Al(CH3)ClF* on Al-terminated D0₂₃ (tI16) ZrAl3(110); r²SCAN+rVV10//rev-vdW-DF2 (remark: the same calculation in rev-vdW-DF2 missed its lab check); adsorption energy (negative values indicate binding): -2.18 eV; energy of formation from Al(s), CH4(g), HCl(g), HF(g) and H2(g): -3.97 eV
bare Ta(110), band of the C-H stretch of CH bonded to two C and Ta (one mode per cell) at the reacting site after the step RuCp2 → Ru(C5H5)* + C5H5*, 1.2 nm² cell; r²SCAN+rVV10 (remark: not checked against measurements; the product may have lower forms); out-of-plane IR intensity per cell: 0.0 km/mol
titanium diboride (space group P6/mmm), point defect C_i, additional low-energy C_i geometry, neighbors B ×4 and Ti ×2, nearest perfect-crystal Ti site 1.54 Å away; r2SCAN meta-GGA (remark: not checked against measurements); energy relative to r2SCAN's most stable site (C next to 2 B, host B displaced off the lattice sites), without zero-point energy: 0.10 eV
the reaction CH3CH2I* → CH3CHI* + H* on Ir(111) precovered with 11.6 F per nm², 1.03 nm² cell; r²SCAN+rVV10//rev-vdW-DF2 (remark: not checked against measurements); reaction energy for separately adsorbed reactants and products: -0.27 eV